Computed values

| crystal | space group | system | functional | lowest zone-centre optic mode frequency (negative when imaginary) [cm-1] |
|---|---|---|---|---|
| hexagonal AuAg | P6̄m2, #187 | - | PET-OMAD-S (machine-learned potential) | 114.2 |
| Sn3S5Se | P31m | +1.5% biaxial strain in the (0001) plane, other dimensions held | rVV10 | 61.86 |